First-principles data

Co_2 supported on CH3-passivated Si(111), every top-layer Si atom capped by a single CH3 (minimum-energy configuration found, non-reacted with the surface) was studied in rev-vdW-DF2 (remark: the same calculation in r2SCAN+rVV10 missed its lab check; an atom lies within the surface; may include a change of the surface itself; a much lower form may have been missed; the flat form isn't level), where its average adatom–adatom binding energy per atom of the cluster, isolated-adatom reference (positive = attractive) equals 0.24 eV and its energy cost of splitting off one atom as an isolated adatom equals 0.49 eV.

Within RPBE, cluster of 6 Al atoms on Cu(111) (minimum-energy configuration found, non-reacted with the surface) (remark: the same calculation in r2SCAN+rVV10 missed its lab check; a larger cell may hold a lower, longer shape) is found to have an average adatom–adatom binding energy per atom of the cluster, isolated-adatom reference (positive = attractive) of 0.49 eV, an energy cost of splitting off one atom as an isolated adatom of 0.77 eV, an E_form per atom (vs. bulk metal) of 0.03 eV, a cohesive energy per atom of the adsorbed cluster, including its bonding to the surface, vs. free atoms (positive = bound) of 3.13 eV, a binding energy relative to separate adsorbed clusters of 4 and 2 atoms (positive if bound) of 1.26 eV and a binding energy relative to separate adsorbed clusters of 3 and 3 atoms (positive if bound) of 1.33 eV.

Within r2SCAN+rVV10, W_5 cluster on TiN(111) with NH at 100% of the next-layer N sites (minimum-energy configuration found, non-reacted with the surface) (remark: this method missed its lab check; rests on an intact structure that is metastable against reacting with the surface; an idealized termination) is found to have an average adatom–adatom binding energy per atom of the cluster, isolated-adatom reference (positive = attractive) of 1.03 eV, an E_form per atom (vs. bulk metal) of 3.21 eV, a cohesive energy per atom of the adsorbed cluster, including its bonding to the surface, vs. free atoms (positive = bound) of 5.14 eV and a binding energy relative to separate adsorbed clusters of 3 and 2 atoms (positive if bound) of 2.19 eV.